Computed values

[DFT-PBEsol] TiNb2Mo3(010) surface (space group Amm2, no. 38), 9.1 Å film: surface energy σ = 2.61 J/m²
[DFT-PBEsol] Ti3TaSn2 (space group P-3m1), (10-10) surface, 16.1 Å film: surface energy σ = 1.87 J/m²
[SOGGA] LaRuIrP2(100) surface (space group P4/nmm, no. 129), 8.4 Å film: work function = 3.86 eV
[BEEF-vdW] Pt3Ge2 (space group Cmcm, no. 63), arsenic at the germanium position (7-fold site), 1 in 12: density of states within about 0.4 eV of the Fermi energy = 0.391 states/eV per atom